We ran AM05 on a neutral scandium-site vacancy (site 3 of 3) in Sc2S3 in R-3, #148 (supercell of 30 atoms, under sulfur-rich conditions) (remark: doubtful: it includes the strain energy of another functional's geometry) and found that its formation energy is 4.0 eV.
We ran HSE06 on the (101) surface of Nb5In in P4/mmm (9.6 Å film) and found that its work function is 3.5 eV.
We ran r2SCAN on substitutional silver on the zinc site in kesterite Cu2ZnSnS4 (1 in every 4 substituted) and found that its substitution energy is 1.7 eV.
When an InAlSe2(001) slab in C2/c, #15 (film 17.2 angstroms in thickness) is calculated with HSE06, the mean distance to the nearest neighbour is 2.528 Å, the distance between the film's outermost nuclei is 16.12 Å and the shortest distance between two atoms is 2.271 Å.
When a NaNiO6I(11-20) slab in P312, #149 (film 9.9 angstroms in thickness) is calculated with HISS, the ionization energy is 9.6 eV.
We ran HSE06 on substitutional vanadium on the scandium site (4-fold site) in Sc5Co2Te in Fmmm, #69 (1 in every 20 substituted) and found that its density of states within about 0.4 eV of the Fermi level is 0.528 states/eV per atom.
We ran r2SCAN+D3(BJ) on an isolated sheet of VSn2Se6 in P-31m, #162 (1L nanosheet) and found that its formation energy is -0.4 eV per atom.
We ran HSE06 on a La2Pd6Al(10-10) slab in P-3m1, #164 (film 19.8 angstroms in thickness) and found that its density of states within about 0.2 eV of the Fermi level is 0.285 states/eV per atom.
When a neutral O interstitial in Cs2LiCrI6 in P-3m1 (30-atom cell, from the pure elements) is calculated with r2SCAN, the formation energy is 1.9 eV.
We ran r2SCAN on a Sr2CaBN3(110) slab in P4/mmm, #123 (film 5.2 angstroms in thickness) and found that its ionization energy is 2.8 eV.
When a (100)-oriented slab of Ti2Pt2In (thickness ≈ 7 Å, indices referred to the ordered cell, Pd substituted for the outermost Pt) is calculated with HSE06, the theoretical band gap is 0.0 eV.
We ran LDA on substitutional germanium on the antimony site (site 1 of 4) in Al7P2AsSb4 in R3m, #160 (1 in every 16 substituted) (remark: doubtful: the moment doesn't fit the electron count, so bands are partly filled on this k-mesh) and found that its net spin moment of the cell is 0.544 μB and its largest spin moment on one atom is 0.090 μB.